DFT results

Compound	Case	Method	Remark	log10 of the uptake rate ratio of W(110) to SiOCH at 150 °C	log10 of the uptake rate ratio of W(110) to SiOCH at 250 °C	log10 of the uptake rate ratio of W(110) to SiOCH at 350 °C
bare W(110) vs. methylated amorphous SiO₂ standing in for SiOCH, σ(Si-CH₃) = 2.8 nm⁻², σ(OH) = 1.4 nm⁻²	initial uptake of pentakis(dimethylamido)tantalum after the inhibitor acetic acid (100 Pa; a full layer wherever it stays), precursor partial pressure 10 Pa	transition-state theory on r2SCAN+rVV10 (no better than guessing on published processes)	this method missed its lab check on sticking probabilities; first steps on ideal surfaces, not a film's selectivity; one patch of a glass that a learned potential made; the slab may have a lower form; this approach missed its lab check on selectivity; uptake on W(110) is rough	-83.1	-68.0	-57.8